{"compound": "TiAgIn", "space_group": "#12", "method": "HSE06 hybrid DFT", "N(E) within ~0.2 eV of E_F [states/eV per atom]": 0.353, "spin polarization P close to the Fermi level [%]": 22.30, "largest atomic spin magnetic moment [μB]": 1.064}
{"compound": "MgAu2Ga", "space_group": "P63/mmc", "system": "(10-10) surface, 7.6 Å film", "method": "HSE06 hybrid DFT", "remark": "doubtful", "N(E) within ~0.2 eV of E_F [states/eV per atom]": 0.304}
{"compound": "Ta2CoSi2 (1 0 0)", "space_group": "#12", "system": "16.8 Å film", "method": "DFT (PBEsol)", "N(E) within ~0.2 eV of E_F [states/eV per atom]": 0.606}
{"compound": "Ti2Sn3Se10", "space_group": "#12", "system": "two-dimensional crystal, 2 layers", "method": "HSE06+D3(BJ)", "remark": "doubtful: the cells may differ in a second way, such as a distortion that only some of them made, so their differences needn't come from the stated change", "N(E) within ~0.2 eV of E_F [states/eV per atom]": 0.164}
{"compound": "HT-TiPtGe (0 0 1)", "space_group": "#62", "system": "7.5 Å film", "method": "HSE06 hybrid DFT", "N(E) within ~0.2 eV of E_F [states/eV per atom]": 0.407}
{"compound": "Nb2Pd", "space_group": "Fmmm", "system": "(100) surface, 7.2 Å film", "method": "mBEEF", "N(E) within ~0.2 eV of E_F [states/eV per atom]": 0.942}
{"compound": "GaSb (1 0 0)", "space_group": "#119", "system": "10.9 Å film", "method": "HSE06 hybrid DFT", "N(E) within ~0.2 eV of E_F [states/eV per atom]": 0.277}
{"compound": "Co7Ni2", "space_group": "P-31m", "system": "(11-20) surface, 8.5 Å film", "method": "DFT (PBEsol)", "N(E) within ~0.2 eV of E_F [states/eV per atom]": 1.145, "spin polarization P close to the Fermi level [%]": -70.91, "largest atomic spin magnetic moment [μB]": 1.876}
{"compound": "TaNbGe4", "space_group": "C2/m", "system": "(100) surface, 8.5 Å film", "method": "HSE06 hybrid DFT", "N(E) within ~0.2 eV of E_F [states/eV per atom]": 0.350}
{"compound": "Sc3Rh2", "space_group": "#164", "method": "HSE06 hybrid DFT", "N(E) within ~0.2 eV of E_F [states/eV per atom]": 0.529}
{"compound": "MoPd5 (0 1 0)", "space_group": "#65", "system": "11.6 Å film", "method": "MS-B86bl", "N(E) within ~0.2 eV of E_F [states/eV per atom]": 0.891}
{"compound": "CeRuSn", "space_group": "C2/m", "system": "(010) surface, 4.8 Å film", "method": "HSE06 hybrid DFT", "N(E) within ~0.2 eV of E_F [states/eV per atom]": 0.438}
{"compound": "Pd6Au3In2Sb (0 0 1)", "space_group": "#71", "system": "19.3 Å film", "method": "EV93", "N(E) within ~0.2 eV of E_F [states/eV per atom]": 0.458}
{"compound": "TaPt (0 0 1)", "space_group": "#51", "system": "5.0 Å film", "method": "MVS", "N(E) within ~0.2 eV of E_F [states/eV per atom]": 0.916}
{"compound": "Cu4Zn5", "space_group": "#139", "method": "DFT (PBEsol)", "N(E) within ~0.2 eV of E_F [states/eV per atom]": 0.212}
{"compound": "BaCaSb (1 0 0)", "space_group": "#129", "system": "9.9 Å film", "method": "DFT-LDA", "N(E) within ~0.2 eV of E_F [states/eV per atom]": 1.186}